[HSE06-D3(BJ)//r²SCAN+rVV10] OH-terminated α-cristobalite SiO2(101), 4.9 single SiOH/nm², reaction O-BCl2* + NH3 → O-BCl(NH2)* + HCl (co-reactant's ligand exchange; following O-H* + BCl3 → O-BCl2* + HCl; the grafted B is bonded to one O of the surface), 1.63 nm² cell (remark: not checked against measurements; other bonds change too): ΔE_rxn from the separated reactants to the separated products = -0.39 eV
[LDA on r²SCAN geometries] hexagonal SiC (P63mc), IDB* inversion domain boundary on (11-20) (remark: not checked against measurements): fault energy per unit area = 564 mJ/m²
[optB88-vdW//PBE0-D3(BJ)] gas-phase reaction SiHCl3 → SiHCl2 + Cl (remark: not checked against measurements): enthalpy of reaction at 298 K = 438.4 kJ mol⁻¹
[optB88-vdW//rev-vdW-DF2] the reaction CH3CH2CH2C* → CH3CH2CHC* + H* on Al/Ni-terminated NiAl(110) (remark: not checked against measurements): energy of reaction with all species adsorbed separately = 0.21 eV
[r2SCAN meta-GGA] wurtzite GaN with 16.7% Gd on the cation sublattice, (0001) film at +3% biaxial strain, one quasi-random Ga40Gd8N48 cell, uniform polarization reversal through the layered hexagonal structure (remark: not checked against measurements): ferroelectric switching energy barrier = 340.2 meV per formula unit, energy of the polarization-reversed state with respect to the starting state, for a fixed dopant arrangement = 1.2 meV per formula unit
[optB88-vdW//rev-vdW-DF2] carbon-depositing step CC(O)O* → CO2* + C* on the (10-15) face of ruthenium (remark: the same calculation in rev-vdW-DF2 missed its lab check): reaction barrier measured from the adsorbed reactant = 1.08 eV
[ωB97M-V//ωB97X-D3(BJ)] gaseous NiClBr⁺, quartet, cation of: bromochloronickel (remark: the doublet is spin-contaminated, so the true gap may differ much; a ground state's spin is unsure): E_el(doublet) − E_el(quartet) = 0.09 eV
[harmonic transition-state theory on rev-vdW-DF2] C2H5(a) → CH3CH(a) + H(a) on the Cu(111) facet (remark: this method missed its lab check on barriers): decadic logarithm of the forward rate coefficient in s⁻¹ at 200 °C = 2.2, decadic logarithm of the forward rate coefficient in s⁻¹ at 300 °C = 4.0, decadic logarithm of the forward rate coefficient in s⁻¹ at 400 °C = 5.3, lg(k_rev/s⁻¹) at 300 °C, site-normalised, unit coverages = 8.9
[rev-vdW-DF2//r²SCAN+rVV10] amorphous HfO2 with 6.7 OH per 100 Å² of surface, reaction [C4H9S]* + Hf(OtBu)4 → OtBu* + [C4H9S]Hf(OtBu)3 (Hf(OtBu)4 = tetrakis(tert-butoxo)hafnium) at a full inhibitor layer of butanethiol (bound by BuSH + OH* → C4H9S* + H2O; 3.3 per nm²), less one molecule per cell,, 1.19 nm² cell (remark: not checked against measurements; in the adsorbed product the ligand only bridges to the surface; one patch of a glass that a learned potential made): ΔE, separated reactants → adsorbed products = 0.30 eV
[optB88-vdW//rev-vdW-DF2] decomposition of *CH2C to *CH2 and *C over IrSi(011) with Si termination (axis convention b < a < c) (remark: the same calculation in rev-vdW-DF2 missed its lab check; the barrier may be too low, as DFT didn't follow the whole path): reaction barrier measured from the adsorbed reactant = 1.99 eV
[HISS] carbon on the oxygen site with added fluorine near the interface of a-Al2O3 on a-InGaZnO4, 1.2 Å into the amorphous InGaZnO4 from interface 1 (remark: one site in one model; includes a wider rearrangement of the stack; a nearby site is lower; a lower state of another sort isn't counted; not checked against measurements): dissociation energy for release of a free F atom, defect charge q = +3 in both initial and final states = 5.31 eV, binding energy E_b referenced to an isolated F atom, positive for a bound state, for the Fermi level at the valence band maximum of amorphous InGaZnO4 = 0.77 eV, energy gain on capture of a free F atom (positive if bound), Fermi level at the centre of the a-InGaZnO4 gap = 2.55 eV, E_bind of F (isolated-atom reference, positive = stable against loss of the atom), E_F at the amorphous InGaZnO4 CBM = 4.32 eV
[GGA-PBEsol] otherwise H-passivated Si(001)-(2×1) surface, band of the symmetric Ge-H stretch of GeH3 bonded to Ge (2 modes per cell) at the reacting site after the step Ge2H6(g) → GeH3* + GeH3* (at neighbouring atoms of two dimers in one row (bare Ge and bare Ge)), 2.4 nm² cell (remark: the product may have lower forms): d_avg of the bonds involved in the stretching mode = 1.537 angstrom
[one-shot HSE06 on r²SCAN+rVV10 orbitals and geometries] 4-cation-layer free-standing (100) slab of NaCl-type AlN (Fm-3m), bare (remark: not checked against measurements): surface energy per unit area (mean of both faces) = 1.49 J/m^2, relative energy (bulk P63mc wurtzite taken as zero) = 691.7 meV per cation, energy of the crystal that it was cut from relative to the bulk wurtzite (P63mc) phase = 314.4 meV per cation
[harmonic transition-state theory on optB88-vdW//rev-vdW-DF2] reaction MoO(EtCp)* → Mo(EtCp)* + O* on Mo(110) (remark: the same calculation in rev-vdW-DF2 missed its lab check on barriers): decadic logarithm of the forward rate coefficient in s⁻¹ at 200 °C = 5.3, decadic logarithm of the forward rate coefficient in s⁻¹ at 300 °C = 6.7, decadic logarithm of the forward rate coefficient in s⁻¹ at 400 °C = 7.7, lg(k_rev/s⁻¹) at 300 °C, site-normalised, unit coverages = 7.1
[optB88-vdW//rev-vdW-DF2] surface reaction SiClF_ads → SiF_ads + Cl_ads on C54-type TiSi2(131) terminated by both Si and Ti atoms (axis convention a < b < c) (remark: the same calculation in rev-vdW-DF2 missed its lab check; no saddle was found on the path): activation energy along the proposed path, from the adsorbed reactant = 0.01 eV
[PBE0-D3(BJ)] gaseous CH2C(OH)CHCO: molecular dipole = 1.62 D, HOMO eigenvalue = -6.21 eV, calculated HOMO-LUMO gap (E_LUMO − E_HOMO) = 5.05 eV, zero-point correction = 187.4 kJ mol⁻¹, S° at 298 K = 323 J/(mol K)